K2CaSnO4 (P2/m), neutral K monovacancy (V_K) (site 2 of 2), 32-atom cell, chemical potentials of the pure elements by HSE06 hybrid DFT (remark: doubtful: it includes the strain energy of another functional's geometry) → E_f 4.0 eV
In2HfSe3 (P21/m), neutral Hf vacancy, 48-atom cell, from the pure elements by rVV10 → E_f 4.0 eV
MgScCo4B4 (P4/mmm), neutral Co on the B site (Co_B) (site 1 of 2), 40-atom cell, chemical potentials of the pure elements by r2SCAN meta-GGA → E_f 2.2 eV
KNaAu2Se2 (Amm2), neutral Se on the Au site (Se_Au), 24-atom cell, chemical potentials of the pure elements by DFT (PBEsol) → E_f 0.8 eV
Ca3Mg4La (P4/mmm), neutral Ca monovacancy (V_Ca) (site 1 of 2), 32-atom cell, chemical potentials of the pure elements by DFT (PBEsol) → E_f 1.4 eV
HfZrSe2Te2 (P-3m1), neutral Hf-on-Zr antisite, 48-atom cell, from the pure elements by HSE06+D3(BJ) (remark: doubtful: it includes the strain energy of another functional's geometry) → E_f 0.1 eV
CsHF (C2/m), neutral Cs vacancy, 24-atom cell, from the pure elements by HSE06 hybrid DFT (remark: doubtful: it includes the strain energy of another functional's geometry) → E_f 4.5 eV
In6P4AsSb (C2), neutral P vacancy (site 1 of 4), 36-atom cell, from the pure elements by DFT-LDA (remark: doubtful: it includes the strain energy of another functional's geometry) → E_f 2.6 eV